| crystal | symmetry | system | theory | remark | result |
|---|---|---|---|---|---|
| CaAg0.75Pt0.25Sb | Pnma, No. 62 | random solid solution | r2SCAN | - | formation energy -0.85 eV/atom |
| alpha-quartz SiO2 | P3221 | As on Si's site next to a vacancy of O | HSE06 | the host may rearrange around As_Si–v_O(+2); As_Si–v_O(+2) may not be converged; shallow levels aren't counted | highest stable charge 2 e |
| antiperovskite SrPt3P | - | - | r2SCAN | - | nearest neighbours (Pt–P) 2.24 Å; nearest neighbours (Sr–Pt) 3.01 Å |
| (101) Ta2AuAl surface | I4/mmm, No. 139 | terminated by a half-occupied layer of Ta over Au | r2SCAN | - | work function 4.17 eV |